First-principles data

## boron nitride in F4̄3m, H interstitial, defect charge 0, electron spin 1/2, point symmetry close to C_3v
PBEsol on HSE06 geometries results
total boron spin population: 0.57 electrons
total hydrogen spin population: 0.13 electrons
total nitrogen spin population: 0.29 electrons

## diamond cubic Si in Fd-3m, B on Si's site next to interstitial Co, charge 0, spin 1, about C3v symmetry
PBEsol on HSE06 geometries results
total boron spin population: 0.09 electrons
total cobalt spin population: 1.29 electrons
total silicon spin population: 0.62 electrons